Compound & Symmetry & Case & Theory & Computed band gap [eV] & expt. \\
\hline
Nb3Co2PtSi3 & P3m1 & - & PBEsol+SOC & 0.00 & - \\
InAl₄P₄Sb & No. 44 & - & r2SCAN meta-GGA & 0.47 & - \\
RhCo₃ & No. 187 & using the FeCo₃ cell parameters & DFT (PBEsol) & 0.00 & - \\
Pd3CuO & Pm-3m & - & BEEF-vdW & 0.00 & - \\
Al2SSeTe & Cm & - & evGW0@r²SCAN & 2.72 & - \\
zincblende indium mononitride & - & at a pressure of 15 GPa & DFT (PBEsol) & 0.00 & InN (zincblende, F-43m) at ambient pressure: band gap = 0.61 eV (direct) \\
Fe₃PtO & No. 221 & FM configuration & DFT (PBEsol) & 0.00 & - \\
LiAlSiGeO₆ & No. 3 & - & DFT (PBEsol) & 4.29 & - \\
GaBP₂ & No. 156 & (112̄0) plane strained biaxially by +1.6% & SCAN & 0.38 & - \\
ScNi₃Ga₂ & No. 194 & - & HISS+SOC & 0.00 & - \\
HfMnCrO6 & P312 & on the lattice of TiMnCrO6 & r2SCAN meta-GGA & 0.00 & - \\
Sn₅S₂Se₄Te₄ & No. 156 & - & r²SCAN+rVV10 & 0.00 & - \\